DFT results

With r2SCAN meta-GGA, we obtain for MnNb₂Si₂ (100) (space group #127) (film thickness 9.5 Å) (remark: not the ground state) a calculated bandgap of 0.0 eV.

With DFT-LDA, we obtain for Ir₄Sc₂Mg₂B (101) (space group #139) (film thickness 18.7 Å) (remark: doubtful: it includes the strain energy of another functional's geometry) a surface formation energy of 1.8 J m-2.

With PET-MAD-S 1.6 (machine-learned potential), we obtain for the (110) face of lead hafnate (PbHfO₃) (space group #12) (film thickness 11.2 Å) a surface formation energy of 0.6 J m-2.

Calculations on a 2D slab of CrGe₂F₆ (space group #2) (1L nanosheet) with HSE06+SOC yield a calculated bandgap of 4.0 eV.